Q: What does r2SCAN+rVV10 give for Na2(N3)Cl (space group R-3m, no. 166)?
A: The V/N is 17 Å³ per atom.

Task: estimate the r2SCAN+U result for a NaAg3Bi2Ni4V6O24(100) slab (space group C2/c, no. 15) (remark: may be polar).
Answer: surface energy 0.9 J/m2

Task: estimate the r2SCAN+rVV10 result for Cu2ZnGaTe4 (space group I-42m).
Answer: modulus of rigidity 20 GPa and Young's modulus 53 GPa

Task: estimate the Boltzmann equation in r2SCAN+U, with O's mass set to 40 result for CuPdO2 (space group Pmna, no. 53) (temperature: 300, mass of: O, mass: 40.0).
Answer: average phonon linewidth-to-frequency ratio at 300 K from the r2SCAN+U Boltzmann transport equation with the mass of one element modified 0.50 %, interband tunnelling share of the lattice thermal conductivity at 300 K (Boltzmann equation, r²SCAN+U, modified mass for one element) 0.00 %, proportion of heat-carrying phonon scattering caused by 4-phonon interactions at 300 K (Peierls-Boltzmann equation, r2SCAN with a Hubbard U correction, one element assigned a different mass) 9.0 % and phonon mean free path at 50% cumulative lattice thermal conductivity at 300 K (BTE, r2SCAN+U, one element's mass changed) 100.3 nm

Q: What does DFT-HSE06 give for Sr7Y2O10 (space group R-3m, no. 166)?
A: The calculated E_g is 4.8 eV.

Q: What does DFT-r2SCAN give for CaPrCo4P4 (space group P4/mmm, no. 123) (remark: 4f moments left out)?
A: The highest magnetic moment on any atom is 0.79 μ_B, the magnetisation μ_0M is 0.25 T, the spin polarization ratio at the Fermi energy (absolute value) is 8 % and the min(E_non-FM) − E_FM is 10 meV per magnetic atom.

Task: estimate the DFT-r2SCAN result for an antiperovskite Sc3AlN(110) slab.
Answer: E_vac − E_F 2.7 eV

Task: estimate the r2SCAN+rVV10 result for a MgRh2Se4(111) slab (space group Fd-3m, no. 227).
Answer: surface energy 1.1 J/m2

Q: What does r2SCAN+D4 give for Li4Cu2Te3 (space group P-3m1, no. 164)?
A: The theoretical density is 4.76 g/cm^3 and the decomposition energy ΔE_d (compound minus competing phases) is 78 meV atom⁻¹.

Task: estimate the perturbation theory (r2SCAN) result for AgInTeSe (space group I212121, no. 24) (temperature: 900, bands: hse06, carriers: holes, doping: 19).
Answer: high-frequency dielectric constant ε_∞ used in the AMSET calculation 9.2

Task: estimate the r2SCAN+U result for Pt2VO6 (space group C2/m, no. 12) (temperature: 300, grain: 50).
Answer: four-phonon contribution to the total scattering rate of heat-carrying phonons at 300 K (BTE, r2SCAN+U) 11.5 %, Λ_50 (r2SCAN+U phonon BTE, 300 K) 217.4 nm and ratio of polycrystalline (50 nm grains) to single-crystal lattice thermal conductivity at 300 K in r2SCAN+U 36 %

Task: estimate the DFT-r2SCAN result for Hf3Ta4Mo4Re (space group R3m, no. 160).
Answer: calculated E_g 0.0 eV

Task: estimate the r2SCAN, of the electrons alone, at long wavelengths result for SnBrF (space group Pna21, no. 33).
Answer: double refraction 0.113 and refractive index 2.005

Q: What does DFT-HSE06 give for GeSi2N4 (space group P21/m)?
A: The calculated E_g^dir is 5.40 eV and the calculated electronic band gap E_g with SOC included is 5.25 eV.

Q: What does DFT-r2SCAN give for CaPd2PtO6 (space group Cmmm, no. 65)?
A: The theoretical density is 7.70 g/cm^3, the decomposition energy ΔE_d (compound minus competing phases) is 35 meV atom⁻¹, the atomisation energy per atom is 4.47 eV atom⁻¹ and the DOS(E_F) is 0.15 per eV per atom.

Task: estimate the DFT-r2SCAN result for Cu13Al2SnS16 (space group I-42m, no. 121).
Answer: transparency bandwidth above the lowest plasmon energy 0.00 eV, hyperbolic window width ΔE 0.00 eV, CIELAB chroma C*_ab 16, CIELAB L* 36, CIELAB a* 15 and b* value -2